Calculated properties

When beryllium incorporated on the boron sublattice next to a nitrogen monovacancy (Be_B–V_N) in h-BN (at the measured lattice, charge +1, spin 1/2, about Cs symmetry, nucleus: B with 2 N at 1.38 Å, with the most spin, mean of 2 alike) is calculated with hybrid DFT (HSE06) (remark: this charge is never the stable one; in a test radical the isotropic part was over 25% off the all-electron value), the isotropic ¹¹B hyperfine coupling a is 92.5 MHz and the axial ¹¹B hyperfine coupling b (A∥ = a + 2b) is 18.0 MHz.